Calculated properties

| formula | space group | functional | density [g/cm³] |
|---|---|---|---|
| USbS | P4/nmm | r²SCAN | 8.77 |